First-principles data

Within r2SCAN+rVV10, the reaction MoO2Cl2 → MoOCl2(H)* + O* (in which the surface's Si-Ge bond parts, with what it took from the surface in brackets, with further changes of bonds) on Si₀.₅Ge₀.₅(100) with OH on each dimer's Si and H on its Ge, on alternate sides of the row (1.22 nm² supercell) (remark: one random arrangement of the alloy) is found to have an O–Si separation at the saddle point for the bond that forms of 1.97 Å, a Si–Ge separation at the saddle point for the bond that breaks of 2.57 Å and a lower bound on the imaginary frequency of the transition state of 100 1/cm.